Computed values

When the reaction Ga* + 3 F* + 2 C2H6(g) → Ga vacancy + GaF(C2H5)2(g) + 2 HF(g) at a top Ga atom (originally bonded to 5 F) on GaF3(01-12) at its fivefold site (2.01 nm² cell) is calculated with ωB97M-V//r2SCAN+rVV10 (remark: r2SCAN+rVV10 missed its lab check on which materials etch), the overall reaction energy per atom removed is 6.17 eV.